DFT results

Compound; Space group; experiment; Method; ΔHf [eV atom⁻¹]
CsCl-type SiRu; Pm-3m; SiRu (phase not stated): formation enthalpy = -67 kJ/mol (298 K); optB88-vdW; -0.48